Calculated properties

Crystal, Symmetry, System, Functional, Remark, Binding energy of the complex (positive if association is favoured) [eV]
Cu, Fm-3m, "Al-S pair (Al on Cu's site and S on Cu's site), 108-site supercell, 3.72 Å apart, on lattice sites 3.57 Å apart, sharing 4 host neighbours", r²SCAN, this method missed its lab check on indium's pairs in Cu and Ag, -0.024